Simulation summary

crystal & space group & system & method & remark & substitutional energy [eV] \\
\hline
Zr6RuTe2 & P31m & Se substituting for Te, 1 in 6 & SOGGA & doubtful: it includes the strain energy of another functional's geometry & -0.49 \\
Cs2SrCdAs2 & P-4m2 & Rb substituting for Cs, 1 in 8 & PET-MAD-S 1.6+D3(BJ) (machine-learned potential) & - & 0.09 \\
BaGaBO3F2 & P63/m, No. 176 & zinc incorporated on the gallium sublattice (Zn(Ga)), 1/6 substitution & r2SCAN+D3(BJ) & - & 3.64 \\
MgCu8In3 & P3m1 & Si substituting for In (next to 12 Cu, 3 In and 1 Mg), 1 in 9 & DFT (r2SCAN) & - & 0.92 \\
wolframite-type ScTaO4 & P2/c, No. 13 & arsenic incorporated on the oxygen sublattice (As(O)) (next to 2 Sc and 1 Ta), 1/16 substitution & hybrid DFT (HSE06) & - & 8.30 \\
Ni3Sn-type Ni3In & - & aluminum incorporated on the indium sublattice (Al(In)), 1/6 substitution & hybrid DFT (HSE06) & doubtful: it includes the strain energy of another functional's geometry & -0.93 \\
BaHfV2O8 & P-3m1 & Nb substituting for V, 1 in 6 & hybrid DFT (HSE06) & doubtful: it includes the strain energy of another functional's geometry & -0.38 \\
SiN2 & Pa-3 & Cu substituting for Si, 1 in 8 & MACE-MPA-0 (machine-learned potential) & - & 3.25 \\
orthorhombic ZnSiN2 & Pna21 & Au substituting for Si, 1 in 8 & DFT-LDA & doubtful: it includes the strain energy of another functional's geometry & 9.82 \\
Zr6AuSn & Pm-3 & Sb substituting for Sn, 1 in 4 & MS-PBEl & doubtful: it includes the strain energy of another functional's geometry & -0.21 \\
τ-MnAl & P4/mmm & Fe substituting for Mn, 1 in 16 & hybrid DFT (HSE06) & doubtful & -0.19 \\
Cs2ZnSnTe4 & I-42m, No. 121 & germanium incorporated on the tin sublattice (Ge(Sn)), 1/4 substitution & DFT (r2SCAN) & - & 0.53 \\
monoclinic WO3 & P21/c, No. 14 & palladium incorporated on the tungsten sublattice (Pd(W)) (site 1 of 2), 1/8 substitution & vdW-DF2 & doubtful: it includes the strain energy of another functional's geometry & 11.58 \\
SrAu2Zn2 & Cmme & Ag substituting for Zn (4-fold site), 1 in 12 & DFT (r2SCAN) & doubtful: it includes the strain energy of another functional's geometry & 0.37 \\
TaNb4VC3 & P3m1, No. 156 & silicon incorporated on the carbon sublattice (Si(C)) (next to 3 Nb and 3 V), 1/12 substitution & DFT (r2SCAN) & - & 2.85 \\
Ti2Rh & I4/mmm, No. 139 & magnesium incorporated on the rhodium sublattice (Mg(Rh)), 1/9 substitution & PET-OMat-S (machine-learned potential) & - & 2.48 \\
Y3Pd2 & R-3, No. 148 & scandium incorporated on the yttrium sublattice (Sc(Y)) (10-fold site), 1/18 substitution & DFT (PBEsol) & - & 0.05 \\
kesterite-type Cu2ZnSnSe4 & - & Re substituting for Sn, 1 in 5 & r2SCAN+D3(BJ)-ATM & - & 2.40 \\
SrPSe3 & P21/c & Te substituting for Se (site 2 of 3), 1 in 24 & hybrid DFT (HSE06) & - & 0.61 \\
ScTiNi4Al2 & P4/mmm, No. 123 & cadmium incorporated on the aluminum sublattice (Cd(Al)) (14-fold site), 1/8 substitution & hybrid DFT (HSE06) & - & 1.23 \\
CsCl-type RuSi & - & arsenic incorporated on the ruthenium sublattice (As(Ru)), 1/16 substitution & DFT (r2SCAN) & - & 5.50 \\
cubic perovskite SrTiO3 & - & zinc incorporated on the titanium sublattice (Zn(Ti)), 1/8 substitution & r2SCAN+rVV10 & - & 9.21 \\
Li3VOF5 & P1, No. 1 & scandium incorporated on the vanadium sublattice (Sc(V)), 1/4 substitution & DFT (PBEsol) & - & -2.17 \\
CsCdZn3As3 & Pmm2, No. 25 & mercury incorporated on the zinc sublattice (Hg(Zn)) (site 2 of 3), 1/12 substitution & r2SCAN+rVV10 & - & 0.83 \\
C49 TiSi2 & Cmcm, No. 63 & platinum incorporated on the silicon sublattice (Pt(Si)) (12-fold site), 1/20 substitution & r2SCAN-L & doubtful: it includes the strain energy of another functional's geometry & -0.13 \\
KTlTe2 & I4/mcm & Sn substituting for Tl, 1 in 8 & DFT (r2SCAN) & doubtful & -0.23 \\
Cs2HfBrI5 & I4mm, No. 107 & tellurium incorporated on the bromine sublattice (Te(Br)), 1/4 substitution & hybrid DFT (HSE06) & doubtful: it includes the strain energy of another functional's geometry & 2.64 \\
NiAs-type TiS & - & fluorine incorporated on the sulfur sublattice (F(S)), 1/18 substitution & DFT (PBEsol) & - & 0.23 \\
Hf4N5 & I4/m, No. 87 & phosphorus incorporated on the nitrogen sublattice (P(N)) (4-fold site), 1/20 substitution & hybrid DFT (HSE06) & - & 2.22 \\
Pb3CdSn2Se6 & P1, No. 1 & gallium incorporated on the lead sublattice (Ga(Pb)) (site 1 of 3), 1/6 substitution & MACE-MPA-0 (machine-learned potential) & - & 0.53 \\
LaNiGe3 & I4mm, No. 107 & aluminum incorporated on the germanium sublattice (Al(Ge)) (5-fold site), 1/15 substitution & optB86b-vdW & doubtful: it includes the strain energy of another functional's geometry & 0.05 \\
Ta2Nb2RuCo7 & C2/m, No. 12 & gold incorporated on the cobalt sublattice (Au(Co)) (site 3 of 4), 1/21 substitution & hybrid DFT (HSE06) & doubtful: it includes the strain energy of another functional's geometry & 0.21 \\